DFT results

crystal  space group  case  method  remark  result
MgZnO$_2$ (Pmc2₁) with 6.25% Nb substitution for Zn (1.3×10²¹ cm⁻³)  -  ordered alloy, periodic array of neutral dopants, at the undoped r2SCAN lattice, no spin-orbit coupling  DFT-r2SCAN  not checked against measurements  ΔE$_{VBM}$ (doped minus undoped, host cores aligned) -0.052 eV; valence-band-edge spectral weight after doping 87 %; atom-projected weight of Nb at the valence band edge E$_V$ 0.1 %; VBM spin splitting (minority − majority) 0.004 eV; CBM shift upon doping, with host-core alignment -0.024 eV; unfolded weight at the conduction band edge E$_c$ 96 %
the aqueous equilibrium [Ge(C2O4)(OH)3(H2O)]⁻ + C2H2O4 ⇌ [Ge(C2O4)2(OH)(H2O)]⁻ + 2 H2O  -  ligand, in any protonation state: oxalate  ωB97M-V/SMD//B3LYP-D4 with no outer waters  not checked against measurements, and ωB97M-V/SMD's mean absolute error on binding constants is 9.3 log units  base-10 logarithm of the equilibrium constant at 25 °C 8.8; standard Gibbs free energy of reaction at 25 °C -50.4 kJ/mol
outward diffusion of S at the Si-terminated Mo3Si(110) surface  -  1.5 S atoms/nm², from its most stable site 2.15 to 4.3 Å deep to that up to 2.15 Å deep  BEEF-vdW on rescaled rev-vdW-DF2 geometries  not checked against measurements; metastable, as a structure with a displaced host atom lies over 1 eV lower  overall classical barrier height (ZPE excluded) 0.93 eV
decomposition of surface-bound Si$_2$H$_6$ to surface-bound SiH$_3$SiH$_2$ and H on Ru(10-15) with 8.9 coadsorbed O atoms per nm²  -  1.35 nm² cell  harmonic transition-state theory on optB88-vdW//rev-vdW-DF2  the same calculation in rev-vdW-DF2 missed its lab check on clean surfaces' barriers; it may split as it lands; the search may have missed a lower arrangement of the layer; the barrier may be too low, as DFT didn't follow the whole path  log10 of the forward rate coefficient in s⁻¹ at 200 °C 12.9; log10 of the forward rate coefficient in s⁻¹ at 300 °C 13.0; log10 of the forward rate coefficient in s⁻¹ at 400 °C 13.0
diffusion of the interstitial O in bulk MnP-type NiSi  -  -  RPBE  not checked against measurements; some host atoms leave their sites in the lowest form  migration energy barrier 0.50 eV
wurtzite AlN  P63mc  Ti on Al's site next to Zr on Al's site, charge +1, spin 1/2, about Cs symmetry, nucleus: Zr with 5 N at 2.03 to 2.87 Å, part of the defect, 3.12 Å from the atom with the most spin  DFT-HSE06  -  site spin magnetisation (Voronoi-cell integration) 0.044 electrons; l = 0 projected spin population in the atom's PAW sphere 0.002 electrons; d-projected spin magnetization within the atom's PAW sphere 0.029 electrons
amorphous indium gallium oxide with an atomic In:Ga ratio of 2:1  -  O atom (neighbours Ga at 1.91 Å (which has 6 O), In at 2.06 Å (5 O), In at 2.12 Å (6 O)), defect-free, quenched sample 5, 1 eV broadening, energy scale calibrated to ZnO's measured peak  r2SCAN with a full core hole  not checked against measurements; a learned potential made the glass  O K-edge σ$_{abs}$ at peak 1 of 4 0.82 Mb; O K-edge XANES peak height (absolute cross section, 2nd of 4 peaks) 0.72 Mb; O K-edge absorption cross section at the 3rd of 4 peaks 0.79 Mb; absolute height of the 4th of 4 oxygen K-edge XAS peaks 0.36 Mb
H-doped α-Ga$_2$O$_3$ (R-3c) with 4.17% of the O sites substituted (2.6×10²¹ cm⁻³)  -  periodic array of neutral dopants, at the undoped r2SCAN lattice, no spin-orbit coupling  DFT-r2SCAN  not checked against measurements; its carriers are neither clearly free nor bound  calculated dopant-induced band-gap change ΔE$_g$ between host-derived band edges 0.401 eV
alpha-gallia  R-3c, no. 167  Se-for-O substitution (Se$_\text{O}$), with the pure elements as reservoirs  r2SCAN with HSE06 band edges  not checked against measurements  formation energy (E$_F$ = E$_g$/2) 6.35 eV; ground-state defect charge for E$_F$ − E$_V$ = E$_g$/2 0.00 e
amorphous SiO2 with 4.1 OH per nm²  -  reaction O-H* + O-Ni(iPr-amd)* → (O)2Ni* + HiPr-amd (later ligand exchange; following O-H* + Ni(iPr-amd)2 → O-Ni(iPr-amd)* + HiPr-amd; the grafted Ni is bonded to one O of the surface; iPr-amd = N,N'-diisopropylacetamidinato), 1.45 nm² cell  rev-vdW-DF2//r2SCAN+rVV10  not checked against measurements; one patch of a glass that a learned potential made  ΔE$_{rxn}$ (separated products, best site found) 2.12 eV
clean Si$_{0.5}$Ge$_{0.5}$(100)-p(2×2) with buckled dimers  -  surface Ge atom (bonded to 2 Si and Ge, and to Al of the adsorbate; 0.4 Å below the adsorbate-free surface's top heavy atom) beside reacted AlMe2Cl (split into CH3AlCl (on Ge and Si) and CH3 (on Si)), coverage 0.82 per nm²  r2SCAN+rVV10  one random arrangement of the alloy; other products may be lower  shortest Ge–Si bond length 2.46 Å; length of the longest germanium–silicon bond 2.49 Å; r(Ge-Ge) 2.46 Å; Ge–Al(ads) bond length 2.40 Å
metal–ferroelectric–metal stack (P4mm BaTiO$_3$ (001) film, VN (001) electrodes, short-circuited)  -  16 cation planes thick, ending in TiO2 below and BaO above, rock-salt VN strained to fit the film, abrupt single-domain model, polarized toward the top interface, planes counted from the interface that the polarization points away from  r2SCAN+rVV10  not checked against measurements  layer-projected DOS at the Fermi energy, cation layer 7 0.071 per eV per cation; layer-projected DOS at the Fermi energy, cation layer 8 0.00086 per eV per cation; layer-projected DOS at the Fermi energy, cation layer 9 0.061 per eV per cation; layer-projected DOS at the Fermi energy, cation layer 10 0.00077 per eV per cation; layer-projected DOS at the Fermi energy, cation layer 11 0.058 per eV per cation; layer-projected DOS at the Fermi energy, cation layer 12 0.00077 per eV per cation
amorphous mixed oxide of indium, gallium and zinc in the atomic proportions 5:1:3  -  O atom (bonded to 3 In; 3.47 Å from the defect) at an O vacancy holding one H (charge -1; as H on metal; the missing O was bonded to 3 In and 1 Zn; nearest metals In at 1.6 Å, In at 2.0 Å, Zn at 2.1 Å, In at 2.7 Å and In at 3.4 Å)  DFT-r2SCAN  not checked against measurements; a learned potential made the glass; it may ionize in a larger cell; metals trap two of the electrons, and in HSE06 such forms are almost never as stable as charge +1; without the cell's charged background, about 0.2 eV higher per unit of positive charge; with the core hole its sign may differ  O 1s binding energy shift without final-state effects, relative to the O average in the defect-free film -0.22 eV; initial-state chemical shift of the O 1s XPS binding energy from the same atom's defect-free value 0.04 eV
Te-doped AlAs (F-43m, 3.4×10²⁰ cm⁻³, 1.56% of As sites substituted)  -  periodic array of neutral dopants, at the undoped r2SCAN lattice, no spin-orbit coupling  LAK on r2SCAN geometries  not checked against measurements  Fermi energy measured from the bottom of the conduction band for rigid filling of the undoped host bands with as many electrons 0.198 eV; N(E$_F$) of the undoped host with rigid bands filled to the same electron concentration 2.8e+21 per eV per cm³
amorphous mixed oxide of indium, gallium and zinc in the atomic proportions 5:1:6  -  O atom (bonded to 3 In and 1 Ga; 3.90 Å from the defect) at an O vacancy with one H 2.4 Å away (charge -1; as H on metal; the missing O was bonded to 1 In and 2 Zn; the metals nearest to the vacant site are Zn at 1.5 Å, Zn at 1.6 Å, In at 2.4 Å, Zn at 2.8 Å and Zn at 2.9 Å)  DFT-r2SCAN  such values missed their lab check; a learned potential made the glass; it may ionize in a larger cell; metals trap two of the electrons, and in HSE06 such forms are almost never as stable as charge +1; the sign means little, as η is near 1  C_Q (e²qQ/h) of ¹⁷O 2.10 MHz; asymmetry η$_Q$ of the quadrupole coupling tensor 0.94
amorphous mixed oxide of indium, gallium and zinc in the atomic proportions 1:4:1  -  In atom (bonded to 6 O; 2.63 Å from the defect) at interstitial H (charge +1; as a hydroxyl; nearest metals Zn at 2.5 Å, Ga at 2.6 Å, In at 2.6 Å, Ga at 2.8 Å and Ga at 2.8 Å)  LAK on r2SCAN geometries  such values missed their lab check, which had only other elements; a learned potential made the glass; includes a lasting rearrangement of the glass  indium-115 quadrupolar coupling C_Q 355 MHz
α-aluminium oxide  -  Ta interstitial (Ta$_\text{i}$), net spin 2 μB at charge -1 and 1 μB at charge -2, in a metastable form at charge -1  DFT-r2SCAN  one charge is never the lowest (negative U)  generalised configuration coordinate offset ΔQ between the -1 and -2 charge states 1.89 amu^½ Å; maximum atomic displacement between charge states -1 and -2 0.15 Å
amorphous indium zinc oxide with an atomic In:Zn ratio of 2:1  -  O atom (bonded to 3 In and 1 Zn at 1.94 to 2.35 Å) (the higher in coupling of 2 such), defect-free, quenched sample 3  HSE06 on r2SCAN geometries  such values missed their lab check; a learned potential made the glass  C_Q (e²qQ/h) of ¹⁷O 2.10 MHz
SiH$_2$I* dissociation into SiH$_2$* + I* on ScSi(010) (Sc/Si termination, c < a < b setting)  -  -  rev-vdW-DF2  this method missed its lab check; a bond is so stretched that an adsorbate may be little more than its pieces  activation energy from the adsorbed reactant 0.14 eV
splitting of adsorbed N$_2$ into 2 adsorbed nitrogen atoms on the molybdenum (321) surface carrying 12.6 NH species per square nanometer  -  1.11 nm² cell  rev-vdW-DF2  this method missed its lab check on clean surfaces' barriers; the barrier may be too high, as the path starts above the reactants' lowest state; the layer rearranges into a higher form than its reference, and a lower one may exist; any barrier to entering the layer is left out  saddle-point energy with respect to the gaseous reactant 0.20 eV
near-interface V_Al in a pseudomorphic Al$_{0.5}$Ga$_{0.5}$N/GaN(0001) heterostructure  -  1.0 Å into the Al0.5Ga0.5N from interface 2, the N face, (000-1), of GaN against Al0.5Ga0.5N, at a site bonded to 4 N  HISS  one site in one model; the same calculation in HSE06 missed its lab check  effective Hubbard correlation energy U of the defect at charge -1 0.61 eV; effective Hubbard correlation energy U of the defect at charge -2 0.40 eV
GaAl3P4  P-43m  S on P's site, an ordered alloy  r2SCAN with HSE06 band edges  a further charge may be stable; this method missed its lab check  most positive thermodynamically stable charge state 1 e; minimum stable charge state 0.00 e
the reaction SiH2Cl2* → SiH2Cl* + Cl* on Si-terminated PtSi(011) (axes b < a < c) precovered with 17.7 Pt per nm²  -  1.58 nm² cell  harmonic transition-state theory on optB88-vdW//rev-vdW-DF2  the same calculation in rev-vdW-DF2 missed its lab check on clean surfaces' barriers; an adsorbed state may be short-lived; the path may rise further; only an estimate, as no saddle converged; further bonds break past the saddle  log10 k$_b$ (s⁻¹ per site, unit coverages) at 300 °C 5.8
cubic copper  Fm-3m, no. 225  Zn impurity on the (100) surface, unreconstructed, with the step along [011], on the vicinal (9 -1 1) surface with terraces 11.4 Å wide, one Zn per 7.6 Å of step, with Zn attached to the step as an adatom  DFT-PBEsol  -  z − z(unrelaxed step edge) -0.07 Å; signed horizontal distance from the ideal, unrelaxed step edge (downhill positive) 2.46 Å; minimum Zn-Cu distance 2.44 Å
the reaction Al(CH3CH(CH2)CH3)Cl2* → Al(CH3CH(CH2)CH3)Cl* + Cl* on Al-terminated Ni2Al3(10-11)  -  -  rev-vdW-DF2  this method puts whole depositions too far uphill  energy of reaction with all species adsorbed separately 0.15 eV
m-hafnium dioxide  -  N-N pair (N$_\text{O}$–N$_\text{O}$), on the O site with 3 Hf neighbours at a mean 2.08 Å and the O site with 3 Hf neighbours at a mean 2.08 Å, net spin 0 μB at charge 0 and 1 μB at charge -1, in a metastable form at charge -1  DFT-HSE06  it has rearranged away from the named sites; one charge is never the lowest (negative U); such values missed their lab check  Franck–Condon shift d$_{FC}$ in charge state 0, from the geometry of charge state -1 1.28 eV; electron–phonon coupling strength (Huang–Rhys factor) in charge state 0, from the geometry of charge state -1 44; 1D effective phonon energy ħΩ, charge 0, 0/-1 CCD 24 meV; Franck–Condon shift d$_{FC}$ in charge state -1, from the geometry of charge state 0 1.05 eV; electron–phonon coupling strength (Huang–Rhys factor) in charge state -1, from the geometry of charge state 0 36; 1D effective phonon energy ħΩ, charge -1, 0/-1 CCD 24 meV
scission of surface-bound SiF$_2$CH$_3$ into surface-bound CH$_3$ and SiF$_2$ on the Co/Si termination of CoSi$_2$(110)  -  -  rev-vdW-DF2  not checked against measurements  energy of reaction with all species adsorbed separately 0.27 eV
a shorted capacitor of wurtzite AlN (0001) between Ru(0001) electrodes  -  8 cation planes thick, hcp Ru strained to fit the film, abrupt single-domain model, with 1/3 N added for each outermost cation at its top interface, polarized toward the top interface, planes counted from the interface that the polarization points away from  r2SCAN+rVV10  not checked against measurements  Bader charge averaged over the cations in cation plane 7 2.40 e; Bader charge averaged over the cations in cation plane 8 2.28 e
near-interfacial N_i defect in a SiO$_2$/Si$_3$N$_4$ stack  -  5.9 Å into the amorphous Si3N4 from interface 1, bonded to 3 Si at charge +1, bonded to 3 Si at charge -1  HISS  one site in one model; shallow levels aren't counted; the defect moves or rebonds away from this site  preferred charge state for a Fermi level at the valence band top of amorphous Si$_3$N$_4$ 1 e; defect charge state with the Fermi level at the conduction band edge of amorphous Si$_3$N$_4$ -1 e
hydroxylated hexagonal La2O3(0001), with 10.0 OH per nm²  -  F atom (bonded to 3 La of the surface) of reacted ClF3 (split into ClF2 (on La) and F (on La)), coverage 0.83 per nm²  r2SCAN ΔSCF on r2SCAN+rVV10 geometries  its lab check passed, but had no case like this; one of several forms of this termination; the surface is metastable, as it has a lower form; other products may be lower; a little less sure, as it converged slowly  BE(F 1s) relative to E$_{vac}$ of the surface prior to adsorption (single-line experimental calibration) 687.49 eV
uncovered GaP (110) crystal face  -  etch step *GaCl2 + Cl2(g) → *GaCl2-Cl + Cl (on 1 P), where Cl is shared with Ga (Cl2 splitting its Cl-Cl bond; once the site has reacted with 2 Cl2), 1.25 nm² cell  r2SCAN+rVV10  the molecule first splits at other atoms; the saddle covers only a later part of the step  Ga-Cl distance at the transition state (a bond that the reaction forms) 2.71 Å; scissile Cl–Cl bond length in the transition-state geometry 3.56 Å
fully H-covered Ge(111) surface (one terminal H per first-layer Ge)  -  band of the antisymmetric C-H stretch of CH3 bonded to Si (6 modes per cell) at the reacting site after the step Ge-H* + SiMe3(NMe2) → Ge-SiMe3* + HNMe2, 1.2 nm² cell  rev-vdW-DF2  the product may have lower forms  average length of the stretching bonds 1.102 Å